Mn3Pd5 in P4/mmm by phonons alone in PBEsol, with the spins held in order, at 300 K => phonon-limited mean free path of electrons at 300 K 19.5 nm, phonon-limited resistivity at 300 K 10.99 μΩ cm
Mg2MnPd5 in Pbam by phonons alone in PBEsol, with the spins held in order, at 300 K => phonon-limited mean free path of electrons at 300 K 18.3 nm, phonon-limited resistivity at 300 K 10.36 μΩ cm
Fe8Al in I4/mmm, No. 139 by phonons alone in PBEsol, with the spins held in order, at 300 K => phonon-limited mean free path of electrons at 300 K 6.7 nm, phonon-limited resistivity at 300 K 19.50 μΩ cm
MgCoZn in Imma, No. 74 by phonons alone in PBEsol, with the spins held in order, at 300 K => phonon-limited mean free path of electrons at 300 K 5.6 nm, phonon-limited resistivity at 300 K 31.77 μΩ cm
Cr23C6-type Fe23B6 by phonons alone in PBEsol, with the spins held in order, at 300 K => phonon-limited mean free path of electrons at 300 K 2.6 nm, phonon-limited resistivity at 300 K 105.29 μΩ cm
Fe8Pt in I4/mmm, No. 139 by phonons alone in PBEsol, with the spins held in order, at 300 K => phonon-limited mean free path of electrons at 300 K 12.6 nm, phonon-limited resistivity at 300 K 9.11 μΩ cm
Mn7Pd9 in I4/mmm by phonons alone in PBEsol, with the spins held in order, at 300 K => phonon-limited mean free path of electrons at 300 K 33.3 nm, phonon-limited resistivity at 300 K 13.02 μΩ cm
Zr2Fe3Al in P63/mmc by phonons alone in PBEsol, with the spins held in order, at 300 K => phonon-limited mean free path of electrons at 300 K 2.7 nm, phonon-limited resistivity at 300 K 109.29 μΩ cm
Mn2Ni5Ge in Pbam, No. 55 by phonons alone in PBEsol, with the spins held in order, at 300 K => phonon-limited mean free path of electrons at 300 K 20.5 nm, phonon-limited resistivity at 300 K 11.09 μΩ cm
TaFePd6 in P4/mmm, No. 123 by phonons alone in PBEsol, with the spins held in order, at 300 K => phonon-limited mean free path of electrons at 300 K 20.7 nm, phonon-limited resistivity at 300 K 25.81 μΩ cm
Fe5Ge in P-3m1, No. 164 by phonons alone in PBEsol, with the spins held in order, at 300 K => phonon-limited mean free path of electrons at 300 K 7.7 nm, phonon-limited resistivity at 300 K 25.52 μΩ cm
Gd2Co2Al in Immm, No. 71 by phonons alone in PBEsol, with the spins held in order, at 300 K => phonon-limited mean free path of electrons at 300 K 3.0 nm, phonon-limited resistivity at 300 K 66.96 μΩ cm